r²SCAN+rVV10 run on 7-layer WSe2 slab with the stacking sequence AbA-BcB-CaC-AbA-BcB-CaC-AbA, anion positions in capital letters, lowest atomic plane first finished: spacing between the facing atomic planes of layers 1 and 2 (from the bottom) = 3.274 Å, spacing between the facing atomic planes of layers 2 and 3 (from the bottom) = 3.265 Å, spacing between the facing atomic planes of layers 3 and 4 (from the bottom) = 3.262 Å, spacing between the facing atomic planes of layers 4 and 5 (from the bottom) = 3.262 Å, spacing between the facing atomic planes of layers 5 and 6 (from the bottom) = 3.265 Å, spacing between the facing atomic planes of layers 6 and 7 (from the bottom) = 3.275 Å
DFT (r2SCAN) run on a-InGaZnO4 obtained at a quenching rate of 3 K ps⁻¹, O atom (bonded to 2 Ga and 1 Zn at 1.83 to 1.93 Å), non-defective cell, melt-quench realization 7 (remark: such values missed their lab check; a learned potential made the glass) finished: quadrupole coupling C_Q of ¹⁷O = 6.03 MHz, field-gradient asymmetry η = 0.40
rev-vdW-DF2 run on the reaction Rh(acac)3(g) + 57/2 O3(g) → Rh(s) + 9 CO2(g) + 6 CO(g) + 57/2 O2(g) + 21/2 H2O(g), acac: acetylacetonate (remark: this method missed its lab check, putting depositions too far uphill) finished: electronic reaction energy = -88.89 eV, reaction free energy with each gas at 1 bar (200 °C) = -106.45 eV, reaction free energy with each gas at 1 bar (300 °C) = -110.08 eV, reaction free energy with each gas at 1 bar (400 °C) = -113.64 eV
ωB97M-V//ωB97X-D3(BJ) run on the gas-phase protolysis Pt(MeCp)(CH3)3 + N2H4 → Pt(NH2NH)(MeCp)(CH3)2 + CH4 (remark: this method missed its lab check on activation energies) finished: activation enthalpy at 298 K (from separated reactants, singlet path) = 178.2 kJ/mol
r²SCAN+rVV10 run on HfO2:Y,F (P21/c monoclinic) with 6.25% cation-site Y and 3.12% anion-site F, 0 GPa, Hf30Y2O62F2 quasirandom supercell, single configuration (remark: not checked against measurements) finished: shortest edge of the pseudocubic cell = 5.119 Å, middle edge of the pseudocubic cell = 5.192 Å, longest edge of the pseudocubic cell = 5.289 Å
rev-vdW-DF2//r²SCAN+rVV10 run on bare TiN(100) slab, reaction [C4H9O3P]H* + MoF6 → [C4H9O3P]MoF5* + HF at a full inhibitor layer of butylphosphonic acid (bound by BuPO3H2 → PC4H10O3* + ½ H2; 5.6 per nm²), lateral cell area: 1.78 nm² (remark: not checked against measurements; from a constrained structure, not a true saddle; its electronic state is in doubt; the adsorbed precursor is ionized, so this holds only at about one per cell) finished: activation barrier (from the adsorbed state) = 4.53 eV
harmonic transition-state theory on optB88-vdW//rev-vdW-DF2 run on Al(CH3)3* → Al(CH3)2* + CH3* on Ru-precovered, Al-terminated RuAl(100) (22.3 Ru/nm²), simulation cell of 1.07 nm² in the surface plane (remark: the same calculation in rev-vdW-DF2 missed its lab check on clean surfaces' barriers; the program warned about an electronic state; the layer is metastable; no saddle was found on the path; may be too fast, as any rise to the separated fragments isn't counted) finished: log10 of the reaction probability per collision from the gas (300 °C) = 0.0
ωB97X-D3(BJ) run on gaseous SiCl2(NMe3)⁻, doublet, in loosely held pieces, anion of: dichloro(trimethylamine)silicon finished: shortest Si-Cl distance = 2.176 Å, Si-N distance = 1.976 Å
r²SCAN+rVV10 run on bare Cu(111) surface, C atom (in C4H13AlN; bonded to 3 H and C) of reacted AlH3(NEtMe2) (split into C4H13AlN (on Cu) and H (on Cu)), at a coverage of 1.14/nm² (remark: other products may be lower) finished: bond length C-H = 1.09 Å, bond length C-C = 1.51 Å, height above the adsorbate-free surface's top heavy atom = 3.4 Å
HSE06 on r²SCAN geometries run on non-crystalline In–Ga–Zn oxide with [In]:[Ga]:[Zn] = 4:2:3, Zn atom (bonded to 4 O; 3.30 Å from the defect) at an O vacancy holding one H (charge -1; as H on metal; the missing O was bonded to 3 In; nearest metals In at 1.4 Å, In at 2.1 Å, In at 2.3 Å, Zn at 2.9 Å and Zn at 3.3 Å) (remark: such values missed their lab check; a learned potential made the glass; it may ionize in a larger cell; metals trap two of the electrons, and in HSE06 such forms are almost never as stable as charge +1) finished: quadrupole coupling C_Q of ⁶⁷Zn = 26.5 MHz
DFT (r2SCAN) run on cubic GaAs [F-43m], fully relaxed (110)[001] shear deformation finished: true shear stress (at 1.4% shear strain) = 0.85 GPa, true shear stress (at 3.5% shear strain) = 2.11 GPa, true shear stress (at 7% shear strain) = 4.18 GPa, true shear stress (at 10.5% shear strain) = 6.24 GPa, true shear stress (at 14% shear strain) = 8.24 GPa, true shear stress (at 17.5% shear strain) = 10.0 GPa
PBEsol ΔSCF on r²SCAN+rVV10 geometries run on bare Co(0001), O atom (in MoO2; bonded to Mo) of the adsorbed product of the step MoO2Cl* → MoO2* + Cl* (earlier: MoO2Cl2 dissociates at its bond to Cl), coverage 1.19 per nm² (remark: not checked against measurements; the product may have lower forms) finished: core-level O 1s binding-energy shift (relative to O bonded to Mo in gaseous MoO2Cl2, after adding the adsorbate-free surface's work function) = -3.79 eV
RPBE ΔSCF on r²SCAN+rVV10 geometries run on clean NiSi(010) slab (Miller indices referred to the Pnma cell with b shortest), O atom (bonded to O, and to Si of the surface; one of 2 alike) of intact adsorbed O3, at a coverage of 0.89/nm² (remark: not checked against measurements; the thin slab distorts; the surface is metastable, as it has a lower form; at best metastable, as a reacted form is lower) finished: core-level O 1s binding-energy shift (relative to O bonded to O in gaseous O3, after adding the adsorbate-free surface's work function) = -5.77 eV
PBE0-D3(BJ) run on gaseous SiF2 finished: Si-F distance = 1.60 Å
ωB97X-D3(BJ) run on gaseous SiHCl2⁺, singlet, cation of: dichlorosilyl radical finished: Hirshfeld charge on the Si atom = 0.70 e, Hirshfeld charge on the H atom = 0.04 e, Hirshfeld charge on each Cl atom = 0.13 e
DFT (PBEsol) run on Pca2₁ Hf0.5Zr0.5O2 with 12.5% Tb on cation sites, compensated by vacancies on 3.12% of O sites, 0 GPa, Hf14Zr14Tb4O62 quasirandom supercell, single configuration (remark: not checked against measurements) finished: lattice constant a = 5.253 Å, lattice constant b = 5.078 Å, lattice constant c = 5.124 Å
r²SCAN+rVV10 run on initially bare wurtzite ZnO(10-10) after replacing 8.9 O per nm² by 2 F apiece, removal of one surface atom as ZnF2(g), lateral cell area of 1.34 nm² (remark: not checked against measurements; an upper bound) finished: removal energy (at the easiest site found, with any ligands taken from the surface) = 3.76 eV
hybrid DFT (HSE06) run on β-Si3N4 [P63/m], Mn on Si's site, charge -2, spin 5/2, about Cs symmetry, nucleus: Si with 4 N at 1.64 to 1.75 Å, 2.94 Å from the atom with the most spin, mean of 3 alike (remark: the isotropic part lacks core polarization) finished: principal ²⁹Si hyperfine value (smallest in size) = -2.79 MHz, principal ²⁹Si hyperfine value (middle in size) = -3.10 MHz, principal ²⁹Si hyperfine value (largest in size) = -4.49 MHz
DFT (PBEsol) run on Al3Sc [Pm-3m], randomly placed Sc atoms on Al sites, 12.0 per 100 lattice sites, or 16% of the Al sites finished: density = 3.08 g/cm³, volume change from the perfect crystal with as many sites (uncertain by 0.5 points or more) = 6.9 %
RPBE//rev-vdW-DF2 run on reaction CH2NH* → CH2* + NH* on Si/Ti-terminated C54-TiSi2(131) (axes a < b < c) finished: activation barrier from the adsorbed reactant = 1.21 eV, energy of the transition state relative to the gas-phase reactant = -0.27 eV
PBE0-D3(BJ)/SMD//B3LYP-D4 run on hydrolysis of the Si-Si bond in Si(OH)3-SiH3 (a cluster model of silicon) in aqueous solution, 1 further explicit water, in pure water, associative path (remark: this method missed its lab check) finished: Gibbs energy barrier at 25 °C (largest rise from the reactants or any minimum reached first) = 113.2 kJ/mol, log10 of the Eyring rate per bond in s⁻¹ (25 °C, in pure water) = -7.0
B2GP-PLYP-D3(BJ)//ωB97X-D3(BJ) run on gas-phase dissociative ionization e⁻ + B(OiPr) → B⁺ + OiPr + 2 e⁻ (remark: not checked against measurements) finished: thermochemical threshold energy at 0 K = 14.78 eV
ωB97M-V//ωB97X-D3(BJ) run on gaseous Hf(EtCp), name: (ethylcyclopentadienyl)hafnium (remark: not checked against measurements; spin-contaminated) finished: vertical ionization energy = 5.88 eV
r²SCAN + T-matrix and Boltzmann transport run on c-BAs, interstitial O atom (O_i), N_defect = 1E+20 cm-3, zero defect charge (remark: this method missed its lab check; rough, as an atom is too loosely held to be harmonic) finished: lattice thermal conductivity at 300 K (with only the defect's force-constant change, as if it had no mass) = 209 W/(m K)